GGA-PBEsol predicts that CrB (Cmcm) has an average DOS within approximately ±0.4 eV of the Fermi level of 0.686 states/eV per atom.